Calculated properties

## Cu2ZnSnSSe3 in Cm
PBEsol+D3(BJ) results
computed energy gap: 0.00 eV
experiment: Cu2ZnSn(S0.25Se0.75)4 (alloy, kesterite, I-4): optical gap = 1.1 eV (film, solar cell absorber, S/(S+Se) ratio by EDS, external quantum efficiency)

## 2H-molybdenum ditelluride, +2% equibiaxial strain in (0001)
HSE06@PBE results
computed energy gap: 1.00 eV
experiment: unstrained MoTe2 (2H, P63/mmc): band gap = 1.0 eV (indirect, bulk)

## trigonal ordered Mg₀.₅Cd₀.₅Te in P3m1
LDA+U results
computed energy gap: 1.17 eV

## trigonal ordered Sc₀.₅In₀.₅N in P3m1
AM05 results
computed energy gap: 1.52 eV

## rhombohedral Hf₂Ti₂CN₃ in R3m, +1% equibiaxial strain in (0001)
PBE results
computed energy gap: 0.00 eV

## GeTiO4 in P312
r2SCAN results
computed energy gap: 4.46 eV

## tetragonal Hg₂FI in I4mm
LDA results
computed energy gap: 1.89 eV

## trigonal Al₃P₂As in P3m1
HSE06@PBE results
computed energy gap: 2.03 eV

## SiS2-type beryllium chloride, +1% equibiaxial strain in (100)
rVV10 results
computed energy gap: 6.14 eV

## tetragonal ordered AgI₀.₅Br₀.₅ in P4/nmm
HSE06@PBE results
computed energy gap: 1.85 eV

## wurtzite ZnSe in P63mc
PBE results
computed energy gap: 1.18 eV
experiment: band gap = 2.8 eV (wurtzite)

## Sr2OCl2 in Cmmm, at 6 GPa
HSE06@PBE results
computed energy gap: 4.92 eV